DFT results

With r2SCAN shifted to the HSE06 gap, we obtain for Sr2SiS4 (P21/m) a refractive index nb at 589 nm of 2.18, a RI at 589 nm (almost normal to the bc plane) of 2.19 and a principal refractive index at 589 nm (axis inclined 7° to c) of 2.22.

Calculations on YBiFe2O6 (R3) with r2SCAN+U shifted to the HSE06 gap yield a refractive index at 589 nm (E ⊥ c) of 2.49 and an index of refraction for c-polarized light (589 nm) of 2.39.